DFT results

[harmonic transition-state theory on RPBE//rev-vdW-DF2] *CH3CH2OH → *CH3CHOH + *H on CH2CHCH2*-precovered Ru(0001), 2.9 CH2CHCH2* nm⁻², cell cross-section 1.02 nm^2 (remark: any barrier to entering the layer is left out): decadic logarithm of the reactive sticking coefficient at 300 °C in the absence of blocking by the layer = -16.5
[HSE] one incorporated water molecule, molecular or as an OH pair, in amorphous Ga-Zn-O with atomic ratio Ga:Zn = 1:2, at a site beside a void where it rests at charge 0 as two hydroxyls, with O bonded to Ga at 1.86 Å, Ga at 1.88 Å, and O bonded to Zn at 2.01 Å, Zn at 2.06 Å, Zn at 2.07 Å, Fermi level at the conduction band minimum, against water vapour (remark: a learned potential made the glass; not checked against measurements, and a related check on crystals missed; without dispersion; one site in one model; includes a lasting rearrangement of the glass): formation energy at charge 0 = -1.09 eV
[r2SCAN-D4/SMD//B3LYP-D4] the aqueous cleavage of the Ga-N bond of Ga(OH)F(H2O)-NHGa(OH)2(H2O) (a cluster model of GaN) by acid hydrolysis with H3O⁺, 3 further explicit waters, etchant at 1 mol/L, hydrolysis (remark: this method missed its lab check; the metal has fewer neighbors than in many solids, so may react far more easily than its film; the metal may hold too few waters; ωB97M-V's barriers on metals are below measured ones; forms with a further bridge, which can be much lower, were left out): overall free-energy barrier ΔG‡ (25 °C, largest climb from the reactants or any earlier minimum) = 73.3 kJ mol⁻¹, log10 of the per-bond transition state theory rate in s⁻¹ at 25 °C in 1 M etchant = 0.0
[r2SCAN+rVV10] amorphous InGaZnO4 with 6.9 OH/nm², gain peak (mostly the O-H stretch of hydrogen-bonded OH bonded to In and Zr) in the infrared difference spectrum (after less before, reacting groups only, field normal to the surface, 20 cm-1 line width) of the step O-ZrCl3* + H2O → O-ZrCl2(OH)* + HCl (earlier: ZrCl4 binds at O-H and loses Cl as HCl), supercell cross-section 1.2 nm² (remark: not checked against measurements; one small patch, and a learned potential made the glass; other bonds also changed, which the equation doesn't show; the product may have lower forms): IR band strength gained per cell, quoted for a single line with the same peak height = 290 km/mol
[ωB97M-V/C-PCM//B3LYP-D4] the aqueous cleavage of the Si-Si bond of SiF3-Si(OH)3 (a cluster model of silicon) by HF2⁻, 3 further explicit waters, etchant at 1 mol/L, associative path (remark: this method missed its lab check): overall free-energy barrier ΔG‡ (25 °C, largest climb from the reactants or any earlier minimum) = 48.8 kJ mol⁻¹, log10 of the per-bond transition state theory rate in s⁻¹ at 25 °C in 1 M etchant = 4.2
[r²SCAN] amorphous InGaO_x (In/Ga = 3/1), Ga atom (bonded to 4 O; 3.73 Å from the defect) at an O vacancy holding two H (charge 0; as two H on metals; the missing O was bonded to 2 In and 2 Ga; nearest metals Ga at 1.8 Å, In at 2.3 Å, Ga at 2.5 Å, In at 2.6 Å and Ga at 3.5 Å) (remark: not checked against measurements; a learned potential made the glass; with the core hole its sign may differ): initial-state contribution to the Ga 1s binding energy shift from the average over Ga atoms in the defect-free film = -0.33 eV, defect-induced initial-state shift in the Ga 1s binding energy of the same atom = -0.03 eV
[GGA-PBEsol] Cr3Si (Pm-3n), randomly placed Si atoms on Cr sites, 6.2 per 100 lattice sites, or 8% of the Cr sites, begun with parallel moments: minimum interatomic distance r_min for Si-Si pairs = 2.29 Å, shortest Si–Cr distance = 2.22 Å, minimum interatomic distance r_min for Cr-Cr pairs = 2.18 Å
[DD-PBE0 on HSE06 geometries] hexagonal La2O3 (P-3m1), Sb on La's site, charge +1, spin 1/2, about C3v symmetry, nucleus: La with 7 O at 2.38 to 2.78 Å, 5.3 Å from the atom with the most spin, mean of 3 alike (remark: this charge is never the stable one; the isotropic part lacks core polarization): isotropic hyperfine constant a_iso of ¹³⁹La = 6.77 MHz, anisotropic ¹³⁹La hyperfine coupling constant b (A∥ = a + 2b) = 0.21 MHz